{"compound": "cubic VMo", "space_group": "Pm-3m, no. 221", "system": "(110) slab, 8.6 Å film", "method": "HSE06", "work function φ [eV]": 4.7}
{"compound": "SnO", "system": "nitrogen atom occupying an oxygen lattice site (NO) in a sheet, 5.56% N", "method": "r²SCAN+rVV10", "work function φ [eV]": 5.2}
{"compound": "Ag4Cu", "space_group": "Pmmm", "system": "(110) surface, 6.8 Å film", "method": "r²SCAN+SOC", "work function φ [eV]": 4.5}
{"compound": "Sc2CuS", "system": "(110) thin film, about 10 Å thick (on the ordered crystal's own axes)", "method": "BEEF-vdW", "work function φ [eV]": 3.2}
{"compound": "orthorhombic RuCo4Ni3", "space_group": "Pmm2, no. 25", "system": "(110) slab, 4.1 Å film", "method": "r2SCAN", "remark": "doubtful", "work function φ [eV]": 5.0}
{"compound": "Ni2InGa2", "space_group": "P-3m1", "system": "(10-10) surface, 11.0 Å film", "method": "PBEsol", "work function φ [eV]": 4.8}
{"compound": "Fe3Ir", "system": "(100) thin film, about 8 Å thick ({0001} on the underlying hexagonal axes), with Mn for the outermost Fe", "method": "PBEsol", "remark": "doubtful", "work function φ [eV]": 5.3}
{"compound": "monoclinic VSn2S5Se", "space_group": "Cm, no. 8", "system": "freestanding sheet, 2 layers", "method": "vdW-DF", "remark": "doubtful", "work function φ [eV]": 6.1}
{"compound": "tetragonal Hf2Sb", "space_group": "I4/mmm, no. 139", "system": "(001) slab, 18.9 Å film", "method": "r²SCAN+rVV10", "work function φ [eV]": 4.3}
{"compound": "monoclinic TaSnS4", "space_group": "C2/m, no. 12", "system": "freestanding sheet, 5 layers", "method": "LDA", "work function φ [eV]": 6.0}
{"compound": "rhombohedral MgHfN2", "space_group": "R-3m, no. 166", "system": "(10-10) slab, 5.5 Å film", "method": "LDA", "work function φ [eV]": 4.2}
{"compound": "orthorhombic Cr5Fe3", "space_group": "Cmmm, no. 65", "system": "(010) slab, 7.9 Å film", "method": "r2SCAN", "remark": "doubtful: the cells may be in different spin or electronic states, so their differences needn't come from the stated change", "work function φ [eV]": 4.8}